r2SCAN+rVV10 gives the reaction O-Co(C5H5)* + H2 → O-CoH* + CpH (co-reactant's ligand exchange; following O-H* + CoCp2 → O-Co(C5H5)* + CpH; the grafted Co is bonded to one O and one OH of the surface) on α-cristobalite SiO2(101) with single silanols (one OH per surface Si) at 4.9 per nm² (surface cell area 1.63 nm²) (remark: its electronic state is in doubt; the reference surface isn't in its lowest form) a zero-point vibrational energy (ZPVE) correction to the TS energy, relative to the separated reactants of 0.15 eV, a ZPE(adsorbed state before reaction) − ZPE(separated reactants) of 0.20 eV and a ΔZPE of reaction (separated reactants → separated products) of 0.14 eV.